compound & space group & case & theory & result & measured \\
\hline
LuScAl19B42 & Pm, No. 6 & - & r2SCAN meta-GGA & net magnetization 0.00 μB per atom & - \\
pyrite-type GeN2 & - & - & HSE06 hybrid DFT & calculated band gap 3.86 eV & - \\
ordered Ga0.5Al0.5Te & R3m, No. 160 & - & HSE06+D3 & mean atomic volume 28.9 Å³/atom & - \\
YZr3N5 & Cm, No. 8 & - & r2SCAN meta-GGA & E_f -1.84 eV atom⁻¹ & - \\
Y3RhSb3 & P3m1, No. 156 & - & r2SCAN meta-GGA & E_f -1.24 eV atom⁻¹ & - \\
Ca2PtAsTe & P6_3/mmc, No. 194 & neutral Ca-site vacancy & r2SCAN meta-GGA & change in net magnetic moment per vacancy 0.00 μB & - \\
BaPt4P6 & R-3, No. 148 & - & r2SCAN meta-GGA & bulk modulus B0 150 GPa & - \\
Ti6InGa2 & C2/m, No. 12 & - & r2SCAN meta-GGA & E_f -0.36 eV atom⁻¹ & - \\
Mg2Cu3Ga & P4_132, No. 213 & - & r2SCAN meta-GGA & mean atomic volume 14.5 Å³/atom & - \\
(20-21)-oriented Zr3GeC2 surface & P6_3/mmc, No. 194 & - & r2SCAN meta-GGA & γ_surf 2.01 J m⁻² & - \\
TlSn2Sb & I-42d, No. 122 & - & r2SCAN meta-GGA & mean atomic volume 36.9 Å³/atom & - \\
NaNi3O6 & C2/m, No. 12 & - & r2SCAN+U & bulk modulus B0 75 GPa & - \\
Y2GeO5 & C2/c & - & r2SCAN, without spin-orbit coupling, over all directions & electron band mass 0.49 m0 & - \\
Cs4Ta7Se14 & P-6, No. 174 & - & r2SCAN meta-GGA & calculated band gap 0.00 eV & - \\
V5N6 & P6_3/mcm, No. 193 & - & r2SCAN meta-GGA & calculated band gap 0.00 eV & - \\
CaNi2As2 & I4/mmm & - & r2SCAN meta-GGA & net magnetization 0.00 μB per atom & - \\
ordered GeTe0.5Se1.5 & Cmm2, No. 35 & - & r2SCAN+rVV10 & E_f -0.17 eV atom⁻¹ & - \\
Sr3Al2P4 & C2/c & - & r2SCAN meta-GGA & E_f -1.19 eV atom⁻¹ & - \\
Zn3N2 & P-3m1 & - & r2SCAN meta-GGA & area-weighted mean surface energy from the Wulff construction 0.56 J m⁻²; dominant facet family's share of the equilibrium crystal shape (ECS) area 56 %; flatness of the equilibrium crystal shape 2.43; elongation of the equilibrium morphology 1; equilibrium crystal shape (ECS) sphericity Ψ 0.76; formation energy at a particle size of 5 nm 0.085 eV atom⁻¹ & - \\
Cs3RbTlAl3S8 & C2, No. 5 & - & HSE06 hybrid DFT & calculated band gap 3.11 eV & - \\
BiMg2AlMo6O24 & R3 & - & r2SCAN meta-GGA & net magnetization 0.00 μB per atom & - \\
Gd2MgZrO6 & P2_1/c, No. 14 & - & r2SCANh & calculated band gap 5.88 eV & - \\
NbPd2 & I4/mmm & neutral Pd vacancy & r2SCAN with the RPA's correction & RPA-corrected E_f(V_Pd) 2.58 eV & - \\
beta-lead(II) oxide & - & - & HSEsol & E_f -1.06 eV atom⁻¹ & formation enthalpy = -51.77 kcal/mol (massicot (yellow)) \\